Computed values

clean (010) face of orthorhombic NiSi (Pnma, shortest axis b), surface Ni atom (bonded to H and 4 Si, and to Si of the adsorbate; 0.2 Å above the adsorbate-free surface's top heavy atom) beside intact adsorbed SiH2(NMe2)2, coverage 0.89 × 10¹⁴ cm⁻² by r²SCAN ΔSCF on r²SCAN+rVV10 geometries (remark: its lab check passed, but had no case like this; the thin slab distorts; the surface is metastable, as it has a lower form) => ΔBE(Ni 2p3/2) vs. the substrate peak -0.03 eV, Ni 2p3/2 CLS in the initial-state approximation, relative to the substrate peak -0.13 eV, final-state contribution to the Ni 2p3/2 core-level shift relative to the substrate peak 0.10 eV